First-principles data

A (010) slab of sigma-Ni₂P₂O₇ (9.8 Å thin film) was studied in BEEF-vdW (remark: not the ground state), where its net magnetic moment μ equals 0.36 μ_B/atom.